Computed values

Calculations on TiTaC (space group Cmmm) with DFT (PBE) yield an enthalpy of formation of -0.64 eV atom⁻¹.
Calculations on TiSiGe$_2$ (space group P$\bar{4}$m2) ((2,2) superlattice) with DFT-LDA (remark: doubtful: it includes the strain energy of another functional's geometry) yield an enthalpy of formation of 0.32 eV atom⁻¹.